With LDA, we obtain for MgAl2Si2 [P-3m1] a density of states within about 0.2 eV of the Fermi energy of 0.193 states/eV per atom. With PBEsol, we obtain for a (11-20) film of Al2InN3 (thickness ≈ 10 Å, indices referred to the ordered cell, Y substituted for the outermost In) an electron affinity of 2.63 eV. Calculations on a Pb substitutional on Bi in rhombohedral perovskite AlBiO3 (1 out of 8) with r2SCAN yield a total spin magnetic moment of the cell of 1 μ_B and a maximum spin magnetic moment on a single atom of 0.214 μ_B. With PBEsol, we obtain for Nb3CoNi7 [Cm] (remark: doubtful: it includes the strain energy of another functional's geometry) a ΔEf of -0.28 eV per atom. With PBE, we obtain for ditantalum pentoxide(0 1 0) [Cmmm] (6.5 Å thick film) a computed band gap Eg of 1.93 eV. Experiment gives bulk Ta2O5 (phase not stated) a band gap of 4.0 eV. Calculations on a sheet of ε-InSe [P-6m2] (1 layer) with optB88-vdW yield a ΔEf of -0.45 eV per atom. With PBE, we obtain for MgHgSeTe(11-20) [R3m] (9.0 Å thick film) an electron affinity of 4.09 eV. With PBE, we obtain for Sn4PbSeTe4(1 1 0) [I4mm] (6.4 Å thick film) an electron affinity of 3.55 eV.